* Sc2Rh6B (space group Fm-3m), neutral B vacancy, 36-atom cell: HSE06 N(E) within ~0.4 eV of EF 0.547 states/eV per atom
* NbSiTi (space group P31m): PBEsol N(E) within ~0.4 eV of EF 0.784 states/eV per atom
* Pd3Sb2 (space group Ibam), neutral palladium interstitial, 30 atoms per supercell: r2SCAN N(E) within ~0.4 eV of EF 0.382 states/eV per atom
* Mo3S3Se5V (space group P3m1), selenium-site arsenic (site 4 of 5), 1 out of 15: r²SCAN+D3(BJ) N(E) within ~0.4 eV of EF 0.284 states/eV per atom, degree of spin polarisation around EF -9.64 %, total spin moment ms of the cell 2.991 μB, highest spin moment of any atom 1.032 μB
* Al3S6Y2 (space group C2): LAK N(E) within ~0.4 eV of EF 0.322 states/eV per atom
* Ta3Ag (space group Pm-3n): AM05 N(E) within ~0.4 eV of EF 1.159 states/eV per atom
* Al4CoTi (space group Amm2): HSE06 N(E) within ~0.4 eV of EF 0.397 states/eV per atom
* Au4Cu3Ni (space group Pmmm), neutral missing copper atom (next to 8 Au, 2 Cu and 2 Ni), 32 atoms per supercell: HSE06 N(E) within ~0.4 eV of EF 0.283 states/eV per atom
* Ti6C5F (space group C2/m), neutral Ti vacancy (site 1 of 2), 36-atom cell: LDA N(E) within ~0.4 eV of EF 0.272 states/eV per atom
* O2SnV (space group R-3m), tin-site lead, Pb doping level: 14.3%: TM N(E) within ~0.4 eV of EF 0.477 states/eV per atom, degree of spin polarisation around EF 74.34 %, total spin moment ms of the cell 13.26 μB, highest spin moment of any atom 1.770 μB
* AlLa9Sn2 (space group P4/mmm), tin-site lead, 1 out of 4: r2SCAN N(E) within ~0.4 eV of EF 1.158 states/eV per atom
* MnReAu2Ga4 (space group C2/m): PBEsol N(E) within ~0.4 eV of EF 0.447 states/eV per atom, degree of spin polarisation around EF -13.79 %, highest spin moment of any atom 3.073 μB, MnAuGa2–ReAuGa2 mixing energy (Pmma endmembers as reference) -19.70 meV per atom
* Ca3Rh8In (space group R3m): PBEsol N(E) within ~0.4 eV of EF 1.035 states/eV per atom
* NO5Sc5 (space group C2/m), neutral missing scandium atom (site 3 of 3), 33 atoms per supercell: r2SCAN N(E) within ~0.4 eV of EF 0.197 states/eV per atom
* N5OZr6 (space group C2/m): OFR2 N(E) within ~0.4 eV of EF 0.358 states/eV per atom
* CaPd2Sb (space group Pnma): PBEsol N(E) within ~0.4 eV of EF 0.330 states/eV per atom, G_Hill 28.51 GPa, Young's modulus (Voigt–Reuss–Hill average) 77.40 GPa, Hill-averaged Poisson ratio 0.357, longitudinal acoustic velocity (polycrystalline average) 4.115 km/s, aggregate shear-wave velocity VS 1.938 km/s
* Ti3InN2 (space group P63/mmc): LDA N(E) within ~0.4 eV of EF 0.530 states/eV per atom
* GeSiSn2 (space group P-6m2), silicon-site antimony, 1 out of 8: PBEsol (remark: doubtful) N(E) within ~0.4 eV of EF 0.191 states/eV per atom
* AlB2-type yttrium diboride (space group P6/mmm), yttrium-site lead, 1 out of 8: r²SCAN+SOC N(E) within ~0.4 eV of EF 0.300 states/eV per atom
* kotulskite (palladium monotelluride), palladium-site bismuth, Bi doping level: 4.17%: r2SCAN (remark: doubtful) N(E) within ~0.4 eV of EF 0.475 states/eV per atom
* In5Sn (space group R32), neutral missing tin atom, 24 atoms per supercell: OFR2 (remark: doubtful) N(E) within ~0.4 eV of EF 0.540 states/eV per atom
* Al2Pd7Sr3 (space group C2/m): PBEsol N(E) within ~0.4 eV of EF 0.381 states/eV per atom
* CInY2Zr (space group P4/mmm), indium-site zinc, 1 out of 6: r2SCAN N(E) within ~0.4 eV of EF 0.415 states/eV per atom
* CaInLa2O (space group P4/mmm), neutral calcium on the lanthanum site, 30 atoms per supercell: HSE06 N(E) within ~0.4 eV of EF 0.377 states/eV per atom
* Hf5Si3 (space group P-31m), hafnium-site molybdenum (8-fold site), 1 out of 30: HSE06 N(E) within ~0.4 eV of EF 0.350 states/eV per atom
* Se5SiY5 (space group C2/m): PBEsol N(E) within ~0.4 eV of EF 0.202 states/eV per atom
* NpH2 (space group Fm-3m), Zr substituting for Np, 1 in 8: LDA (remark: not the ground state) N(E) within ~0.4 eV of EF 1.477 states/eV per atom, degree of spin polarisation around EF 78.52 %, total spin moment ms of the cell 26.33 μB, highest spin moment of any atom 2.819 μB
* BiCuPd6 (space group P4/mmm), bismuth-site antimony, 1 out of 4: r2SCAN N(E) within ~0.4 eV of EF 0.833 states/eV per atom
* Ni2Si3 (space group P63/mmc), neutral Ni vacancy, 40-atom cell: rSCAN N(E) within ~0.4 eV of EF 0.273 states/eV per atom
* La2PdZn (space group P2_1/m): PBEsol N(E) within ~0.4 eV of EF 0.984 states/eV per atom
* S8SnVW2 (space group Imm2), neutral missing sulfur atom (site 4 of 4), 24 atoms per supercell: rVV10 N(E) within ~0.4 eV of EF 0.179 states/eV per atom, degree of spin polarisation around EF 43.05 %, total spin moment ms of the cell 1.66 μB, highest spin moment of any atom 0.886 μB
* C11b Cr2Al (space group I4/mmm), Y substituting for Cr, 1 in 18: LDA N(E) within ~0.4 eV of EF 0.826 states/eV per atom